When W2IrPt (P4/mmm, #123) is calculated with MS2 (remark: doubtful: it includes the strain energy of another functional's geometry), the heat of formation is -0.26 eV/atom.

We ran PET-OMat-S (machine-learned potential) on CoPb2 (I4/mcm, #140) and found that its heat of formation is 0.30 eV/atom.

We ran optB88-vdW on Al2CS (I-42d) and found that its heat of formation is -0.81 eV/atom.

We ran r2SCAN on Au4SnGe3As4 (P1, #1) and found that its heat of formation is -0.09 eV/atom.

When Cu4AgIn (Cmmm) is calculated with HSE06, the heat of formation is -0.01 eV/atom.

When NbTiMo4 (Cmm2, #35) is calculated with PET-OMAD-S (machine-learned potential), the heat of formation is -0.06 eV/atom.

We ran r2SCAN on tantalum diboride (R-3m, #166) and found that its heat of formation is -0.35 eV/atom. In the lab, TaB2 (hexagonal, P6/mmm) shows a formation enthalpy of -209.2 kJ/mol (298 K).

When Ba2PtCu (R3m, #160) is calculated with rSCAN (remark: doubtful: it includes the strain energy of another functional's geometry), the heat of formation is -0.46 eV/atom.